Calculated properties

Within LDA, a V_Ba× center (12-fold site) in 6H hexagonal perovskite Ba3SrTa2O9 (30-atom cell) (remark: doubtful: the moment doesn't fit the electron count, so bands are partly filled on this k-mesh) is found to have a total spin moment per cell of 1.691 μ_B and a largest local spin magnetic moment μ_spin of 0.504 μ_B. Sr2PdAg (P4/mmm) was studied in PBEsol, where its lowest Γ-point phonon frequency excluding acoustic modes (imaginary reported as negative) equals 64.62 cm^-1.